crystal; space group; theory; electronic permittivity; ionic permittivity; refractive index; birefringence; reflectance below the gap; electronic polarisability [Å³ per formula unit]
Na2Cd(SO4)2; C2/c; DFT (r2SCAN); 2.52; 5.99; 1.59; 0.027; 0.052; 13.0